Calculated properties

Compound, Space group, Functional, k²_max (thickness-shear mode) [%], "Maximum clamped-film piezoelectric constant e31,f [C/m2]", Maximum energy harvesting figure of merit [GPa]
BaAu2SnSe3S, P1, r²SCAN+rVV10 and r²SCAN, 1.8, 0.28, 0.56
monoclinic AuPS2, "Pm, No. 6", r²SCAN+rVV10 and r²SCAN, 17.9, 0.89, 7.2
hexagonal aluminum monoselenide, "P-6m2, No. 187", r²SCAN+rVV10 and r²SCAN, 0.3, 0.12, 0.2
chalcopyrite NaPN2, I-42d, r²SCAN, 10.7, 1.61, 23.8
hexagonal AlZnLa3S7, "P63, No. 173", r²SCAN, 15.6, 1.16, 7.9
monoclinic MgP3O9, "Cc, No. 9", r²SCAN and HSE06, 1.8, 0.74, 3.0
tetragonal SnZn2Se4, "I-4, No. 82", r²SCAN+rVV10 and r²SCAN, 1.0, 0.19, 0.4
monoclinic ScAgP2O7, "C2, No. 5", r²SCAN, 11.9, 0.90, 6.9
rhombohedral tricalcium silicate, "R3m, No. 160", r²SCAN, 3.7, 0.55, 3.1
tetragonal BiCa4PO, "I4mm, No. 107", r²SCAN, 1.1, 0.26, 0.38
triclinic vanadium oxydifluoride, "P1, No. 1", r²SCAN+U and HSE06, 7.0, 0.40, 1.8
AgBiIn4S8, R3m, r²SCAN, 0.6, 0.15, 0.18
hexagonal ordered W0.25Mo0.75Se2, "P-6m2, No. 187", r²SCAN+rVV10 and r²SCAN, 0.0, 0.05, 0
wurtzite magnesium selenide, "P63mc, No. 186", r²SCAN+rVV10 and r²SCAN, 6.8, 0.43, 2.9
monoclinic HfBaGe2O7, "C2, No. 5", r²SCAN, 5.2, 0.85, 4.8
rhombohedral zinc oxide, "R3m, No. 160", r²SCAN, 12.9, 1.10, 13.6
Cu3MgScSe4, P-43m, r²SCAN, 0.5, 0.12, 0.17
orthorhombic MgCaBaSbAs, "Cmc21, No. 36", r²SCAN+rVV10 and r²SCAN, 1.5, 0.24, 0.39
Ba4TiP4, P-43n, r²SCAN+rVV10 and r²SCAN, 0.6, 0.17, 0.18
hexagonal GaBaAsO, "P63mc, No. 186", r²SCAN, 2.6, 0.24, 0.48
tetragonal SnMgAg2S4, "P-42m, No. 111", r²SCAN, 4.6, 0.32, 1.4
Ag2SiO3, P212121, r²SCAN, 2.6, 0.40, 2.0
BaAg2SnSeS3, P1, r²SCAN+rVV10 and r²SCAN, 1.4, 0.26, 0.68
trigonal SnGaBaH, "P3m1, No. 156", r²SCAN, 2.1, 0.44, 1.3